Calculated properties

compound & symmetry & case & method & remark & result \\
\hline
alpha-aluminium fluoride & - & point defect Ni$_\text{i}$, in the growth that favours it most, with chemical potentials relative to the elements of 0 eV for Ni & r2SCAN with HSE06 band edges & a lower state may be missing; an unsure finite-size correction; not checked against measurements & defect formation energy at the valence band maximum (q = +4) -6.27 eV; defect formation energy at the valence band maximum (q = +3) -7.03 eV; defect formation energy at the valence band maximum (q = +2) -7.20 eV \\
rhombohedral BTO & - & point defect Ge$_\text{Ba}$, in the growth that favours it most, with chemical potentials relative to the elements of 0 eV for Ge and -4.09 eV for Ba & r2SCAN with HSE06 band edges & not checked against measurements & defect formation energy at the valence band maximum (q = +2) -2.23 eV; defect formation energy at the valence band maximum (q = +1) -0.35 eV; defect formation energy at the valence band maximum (q = 0) 1.21 eV; formation energy (E$_F$ = E$_g$/2) 1.21 eV \\
1T-HfS2 & P-3m1 & Sn on S's site, in the growth that favours it most, with chemical potentials relative to the elements of 0 eV for Sn and -1.85 eV for S & r2SCAN+rVV10 with HSE06 band edges & not converged with the cell's size; not checked against measurements & defect formation energy at the valence band maximum (q = +4) -2.61 eV \\
3C-silicon carbide & - & point defect Sn$_\text{Si}$, in the growth that favours it most, with chemical potentials relative to the elements of 0 eV for Sn and -0.59 eV for Si & r2SCAN with HSE06 band edges & not checked against measurements & defect formation energy at the valence band maximum (q = 0) 2.45 eV; formation energy (E$_F$ = E$_g$/2) 2.45 eV \\
ZB indium phosphide & - & point defect F$_\text{P}$, in the growth that favours it most, with chemical potentials relative to the elements of -3.79 eV for F and -0.71 eV for P & r2SCAN+rVV10 with HSE06 band edges & a lower state may be missing; not checked against measurements & defect formation energy at the valence band maximum (q = +2) 0.36 eV \\
cubic gallium arsenide & - & point defect Rh$_\text{Ga}$, in the growth that favours it most, with chemical potentials relative to the elements of -0.93 eV for Rh and -0.52 eV for Ga & r2SCAN with HSE06 band edges & not checked against measurements & defect formation energy at the valence band maximum (q = +2) 1.86 eV; defect formation energy at the valence band maximum (q = +1) 1.86 eV; defect formation energy at the valence band maximum (q = 0) 2.32 eV; defect formation energy at the valence band maximum (q = -1) 3.20 eV; defect formation energy at the valence band maximum (q = -2) 4.54 eV; formation energy (E$_F$ = E$_g$/2) 2.32 eV \\
monoclinic hafnia & - & point defect Re$_\text{Hf}$, in the growth that favours it most, with chemical potentials relative to the elements of 0 eV for Re and -6.48 eV for Hf & r2SCAN with HSE06 band edges & not checked against measurements & defect formation energy at the valence band maximum (q = -3) 15.55 eV; formation energy (E$_F$ = E$_g$/2) 1.27 eV \\
α-quartz SiO2 & P3221 & interstitial Mg, in the growth that favours it most, with chemical potentials relative to the elements of -1.75 eV for Mg & r2SCAN with HSE06 band edges & a lower state may be missing; an unsure finite-size correction; not checked against measurements & defect formation energy at the valence band maximum (q = +2) -6.36 eV; formation energy (E$_F$ = E$_g$/2) 1.43 eV \\